With PBEsol, we obtain for NaAlZr₆N₈ (P3m1, no. 156) a net moment of 0.00 μB/atom.
Calculations on BaY4Si5O17 (P21/m) with HSE06 yield a net moment of 0.00 μB/atom.
With HSE06, we obtain for GeSiB₃₉As₃₉ (Pmm2, no. 25) a net moment of 0.00 μB/atom.
Calculations on YNb₂N₄ (Cmcm, no. 63) with r²SCAN yield a net moment of 0.00 μB/atom.
With r²SCAN, we obtain for Ir₂Pt (P-3m1, no. 164) a net moment of 0.00 μB/atom.
With PBEsol, we obtain for TiTaO4 (Cmm2) a net moment of 0.03 μB/atom.
With r²SCAN, we obtain for La4TiV4O15 (C2/c) a net moment of 0.00 μB/atom.
Calculations on Fe₄AlSi₃ (P4/mmm, no. 123) with r²SCAN yield a net moment of 0.00 μB/atom.
Calculations on Cr3Rh2O12 (R-3) with r²SCAN+U yield a net moment of 0.00 μB/atom.
With r²SCAN, we obtain for In₂GaO₄ (Fd-3m, no. 227) a net moment of 0.00 μB/atom.
With r²SCAN, we obtain for GeSi7As6 (C2/m) a net moment of 0.00 μB/atom.
Calculations on LiSrP (P63/mmc) with r²SCAN+rVV10 yield a net moment of 0.00 μB/atom.